Simulation summary

## isolated Cu(ads) at step B (triangular microfacet) of Pd(111)
transition-state theory on PBEsol results
remark: the same calculation in r2SCAN+rVV10 missed its lab check on barriers; the program warned about an electronic state
step-edge diffusion hop rate per path along the lower side of the step at 25 °C: 1.4e+06 s⁻¹
step-edge diffusion hop rate per path along the lower side of the step at 100 °C: 2.5e+07 s⁻¹
step-edge diffusion hop rate per path along the lower side of the step at 250 °C: 6.7e+08 s⁻¹
step-edge diffusion hop rate per path along the lower side of the step at 400 °C: 4.1e+09 s⁻¹

## a single Ru adatom at a B step (with a triangular microfacet), with Sn in every third site of its edge, of Ru(0001)
transition-state theory on r2SCAN+rVV10 with PBEsol's prefactor results
remark: this method missed its lab check on barriers; the program warned about an electronic state; functionals disagree on its spin; the slab's magnetism may be an artefact; the added element's arrangement is assumed
step-edge diffusion hop rate per path along the lower side of the step at 25 °C: 6.5e-08 s⁻¹
step-edge diffusion hop rate per path along the lower side of the step at 100 °C: 0.00053 s⁻¹
step-edge diffusion hop rate per path along the lower side of the step at 250 °C: 15 s⁻¹
step-edge diffusion hop rate per path along the lower side of the step at 400 °C: 4600 s⁻¹

## single Al adatom at a close-packed step on the Rh(100) surface
transition-state theory on PBEsol results
remark: the same calculation in r2SCAN+rVV10 missed its lab check on barriers
step-edge diffusion hop rate per path along the lower side of the step at 25 °C: 42 s⁻¹
step-edge diffusion hop rate per path along the lower side of the step at 100 °C: 7500 s⁻¹
step-edge diffusion hop rate per path along the lower side of the step at 250 °C: 2.8e+06 s⁻¹
step-edge diffusion hop rate per path along the lower side of the step at 400 °C: 7.4e+07 s⁻¹

## a single Sn adatom at a close-packed step of Ag(100)
transition-state theory on r2SCAN+rVV10 results
remark: this method missed its lab check on barriers
step-edge diffusion hop rate per path along the lower side of the step at 25 °C: 7.7e+06 s⁻¹
step-edge diffusion hop rate per path along the lower side of the step at 100 °C: 9.6e+07 s⁻¹
step-edge diffusion hop rate per path along the lower side of the step at 250 °C: 1.7e+09 s⁻¹
step-edge diffusion hop rate per path along the lower side of the step at 400 °C: 8.4e+09 s⁻¹

## lone Fe adatom at a square-microfaceted A step on Os(0001)
transition-state theory on r2SCAN+rVV10 results
remark: this method missed its lab check on barriers
step-edge diffusion hop rate per path along the lower side of the step at 25 °C: 0.066 s⁻¹
step-edge diffusion hop rate per path along the lower side of the step at 100 °C: 42 s⁻¹
step-edge diffusion hop rate per path along the lower side of the step at 250 °C: 68000 s⁻¹
step-edge diffusion hop rate per path along the lower side of the step at 400 °C: 4e+06 s⁻¹

## lone Zn adatom at a square-microfaceted A step on Hf(0001)
transition-state theory on RPBE with PBEsol's prefactor results
remark: the same calculation in r2SCAN+rVV10 missed its lab check on barriers; the slab's magnetism may be an artefact
step-edge diffusion hop rate per path along the lower side of the step at 25 °C: 3.2e+06 s⁻¹
step-edge diffusion hop rate per path along the lower side of the step at 100 °C: 5.2e+07 s⁻¹
step-edge diffusion hop rate per path along the lower side of the step at 250 °C: 1.3e+09 s⁻¹
step-edge diffusion hop rate per path along the lower side of the step at 400 °C: 7.4e+09 s⁻¹

## lone Mg adatom at a square-microfaceted A step on Ti(0001)
transition-state theory on RPBE with PBEsol's prefactor results
remark: the same calculation in r2SCAN+rVV10 missed its lab check on barriers
step-edge diffusion hop rate per path along the lower side of the step at 25 °C: 1.4e+10 s⁻¹
step-edge diffusion hop rate per path along the lower side of the step at 100 °C: 4e+10 s⁻¹
step-edge diffusion hop rate per path along the lower side of the step at 250 °C: 1.4e+11 s⁻¹